DFT results

When one CO2 molecule in amorphous Si4O5N2 (at one cell's lowest site, centred 2.87 Å from the nearest atom of the undisturbed glass, closest contact C to O 2.86 Å) is calculated with r2SCAN on r2SCAN+rVV10 geometries (remark: not checked against measurements; a learned potential made the glass; for the intact gas, which may also react with the glass), the incorporation energy relative to the isolated gas species (negative if bound) is -0.19 eV.
When a surface Al atom (bonded to 6 Ni and 3 Al, and to F of the adsorbate; 0.2 Å above the adsorbate-free surface's top heavy atom; one of 4 alike) beside intact adsorbed MoF6 on bare NiAl(110) (coverage 1.08 per nm²) is calculated with r2SCAN ΔSCF on r2SCAN+rVV10 geometries (remark: its lab check passed, but had no case like this; partly dissociated, with a bond stretched by over 18%), the Al 2p3/2 CLS relative to the substrate component is 0.42 eV, the Al 2p3/2 initial-state shift vs. the substrate line is 0.42 eV and the final-state contribution to the Al 2p3/2 core-level shift relative to the substrate peak is 0.00 eV.